First-principles data

r²SCAN predicts that a neutral vacant aluminum site (Va_Al) in CuAu-ordered Ga0.5Al0.5N [P-4m2, no. 115] (Al-rich conditions) has a defect formation enthalpy ΔH_f of 9.39 eV. HSE predicts that C on O's site in β-AgVO3 [Cm] (site 2a at 0.43 0 0.85) has an ε(4+/3+) − E_v of 0.20 eV and an E_c − ε(4+/3+) of 2.65 eV.